{"formula": "rutile GeO2", "sg": "P42/mnm", "case": "W on Ge's site, charge +1, 1 unpaired electron", "xc": "r²SCAN", "shortest W–O distance around W (×2) [Å]": 1.93, "longitudinal force constant ΦL(W–O) for the 2 O atoms nearest to W [eV/Å²]": 10.1, "d(W–O) for the 3rd–6th nearest O atoms [Å]": 1.95, "radial force constant per pair for the 3rd to 6th shortest W–O distances [eV/Å²]": 12.4}